When TlRuTeO6 in P312 is calculated with DFT-r2SCAN, the Tl 6s orbital occupancy per atom is 1.9, the centre of gravity of the occupied Tl 6s states with respect to the top of the valence band is -2.29 eV, the Tl 6p orbital occupancy per atom is 0.4, the centre of gravity of the occupied Tl 6p states with respect to the top of the valence band is -3.26 eV, the Ru 4d orbital occupancy per atom is 5.6 and the centre of gravity of the occupied Ru 4d states with respect to the top of the valence band is -4.16 eV.
We ran DFT-r2SCAN on Pd₂ScSi in Pnma, orthorhombic and found that its CIELAB lightness L* is 76, its redness (a*) is 2, its b* value is 5 and its chroma in the CIE L*a*b* colour space is 5.
We ran DFT-r2SCAN on CuAu-type PtNi and found that its volume-specific absorption cross-section σ_abs/V of a small sphere in H₂O (400–700 nm) is 13 μm²/μm³ and its volume-specific absorption cross-section σ_abs/V of a small sphere in H₂O (700–1350 nm) is 3.1 μm²/μm³.
When Ru₅Nb₂Ge in Pbam, orthorhombic is calculated with DFT-r2SCAN, the magnitude of the Ge quadrupole coupling constant is 27.5 MHz and the highest ν_NQR(Ge) is 4.28 MHz.
We ran r²SCAN+rVV10 on C₂₄H₁₂B₂N₄O₄ in P1̄, triclinic and found that its ΔH_f is -0.08 eV atom⁻¹.
When Al₂Zn₄La₃ in C2/m, monoclinic is calculated with DFT-r2SCAN, the ΔH_f is -0.42 eV atom⁻¹.
When Bi₂FeO₇Se₂Cl₃ in P2₁/m, monoclinic is calculated with r²SCAN+U+rVV10, the m* of holes at 5° from the c-axis is 1.6 m0, the m_h* (∥ b) is 2.0 m0 and the hole effective mass at 5° from the a* axis is 4.6 m0.
We ran DFT-r2SCAN on Pd₁₃Si₂ in P1̄, triclinic and found that its Pd 4d projected DOS at the Fermi level (states/eV per Pd atom) is 0.50 and its Si 3p projected DOS at the Fermi level (states/eV per Si atom) is 0.20.
We ran DFT-r2SCAN on Tc₄LaGe₂ in Cmmm, orthorhombic and found that its real permittivity ε′ at 633 nm is 20 and its ε″(633 nm) is 20.
When SnIn₇Mg₄ in P1̄, triclinic is calculated with DFT-r2SCAN, the hyperbolic bandwidth is 0.00 eV and the average interband ε₂ between 800 and 2500 nm is 101.
When La7Sn3N2 in Cmmm is calculated with DFT-r2SCAN, the elastic modulus c11 is 120 GPa, the elastic modulus c12 is 35.8 GPa, the elastic modulus c13 is 35.7 GPa, the elastic modulus c22 is 92.5 GPa, the elastic modulus c23 is 29.8 GPa and the elastic modulus c33 is 135 GPa.
We ran DFT-r2SCAN on GaTa₃ in Cmcm, orthorhombic and found that its EFG V_zz (Ga) is -1.77 ×10²¹ V/m², its EFG asymmetry (Ga) is 0.38, its magnitude of the Ga quadrupole coupling constant is 7.31 MHz and its highest ν_NQR(Ga) is 3.75 MHz.
When NpULiSe₄ in Imma, orthorhombic is calculated with r²SCAN+rVV10, the average atomic basin volume of lithium from Bader analysis is 4.4 Å3, the average atomic basin volume of uranium from Bader analysis is 21.0 Å3, the average atomic basin volume of neptunium from Bader analysis is 21.6 Å3 and the average atomic basin volume of selenium from Bader analysis is 39.1 Å3.
We ran DFT-r2SCAN on GdBCO (Cu₃GdBa₂O₇) and found that its log-log slope of magnetic moment versus volume is 0.12 and its modulus of hydrostatic compression is 122 GPa. In the lab, it shows a bulk modulus of 155 GPa (powder, oxygen-deficient O7-δ, high-pressure X-ray diffraction).
When AcPbLiS₃ in P2₁/m, monoclinic is calculated with r²SCAN+rVV10, the energy separation ΔE to the next valence band is 0.18 eV.
When Sn₅InSe₆ in C2/m, monoclinic is calculated with r²SCAN+rVV10, the average interband ε₂ between 800 and 2500 nm is 23.